{"compound": "α-quartz germanium oxide", "space_group": "P3121", "system": "complex formed by nitrogen substituting for oxygen and aluminum substituting for germanium, charge +1, C1 symmetry, local vibrational mode: the highest of 5 found about its light atoms, mainly a stretch of O-N", "method": "r²SCAN", "kinetic energy distribution (KED) fraction for the N atom in the defect": 0.57, "normalized kinetic energy distribution (KED) weight in the mode for a neighboring O atom 1.34 Å away from the defect's N": 0.41, "angle between the c axis and the displacement of the defect N atom [deg]": 39}